Simulation summary

*Ru(C2H5) → *Ru(C2H4) + *H over Ru(10-11) was studied in RPBE//rev-vdW-DF2 (remark: this method puts whole depositions too far uphill), where its reaction energy with each species adsorbed separately equals -0.10 eV.